Calculated properties

Q: What does DFT (r2SCAN) give for barium hexafluorostannate (BaSnF₆) in R3̄, #148 (remark: doubtful)?
A: The shortest center-to-vertex distance in the Ba coordination polyhedron is 2.787 Å.

Task: estimate the DFT-PBEsol result for BaO₆BrCl in Cc, #9.
Answer: shortest center-to-vertex distance in the Ba coordination polyhedron 2.731 Å and longest center-to-vertex distance in the Ba coordination polyhedron 2.973 Å